First-principles data

Mg5NiO6 (space group C2/m, No. 12) was studied in HSE06 hybrid DFT, where its electronic dielectric constant equals 3.24, its refractive index n equals 1.80, its birefringence equals 0.002, its reflectivity below the band gap equals 0.082 and its electronic part of the polarisability (αel) equals 11.3 Å³ per formula unit.
Within r2SCAN+U, CrCl2 (space group Pnnm, No. 58) (300 K) is found to have a median free path of the heat carriers of 6.6 nm, a median vg of heat-carrying phonons of 2.4 km s⁻¹ and a median τph (heat carriers) of 2.5 ps.
Within HSE06+SOC, Ag2CdSnSeS3 (space group Cm, No. 8) is found to have an intrinsic carrier concentration at 600 K of 3.6e+14 per cm³ and an intrinsic carrier concentration at 900 K of 3.2e+16 per cm³.
Holes in CaGa2S4 (space group Cccm) was studied in r2SCAN+SOC, where its S at carrier concentration 1e+18 cm⁻³ and T = 600 K equals 691 uV/K, its S at carrier concentration 1e+19 cm⁻³ and T = 600 K equals 493 uV/K, its S at carrier concentration 1e+20 cm⁻³ and T = 600 K equals 297 uV/K and its S at carrier concentration 1e+21 cm⁻³ and T = 600 K equals 116 uV/K.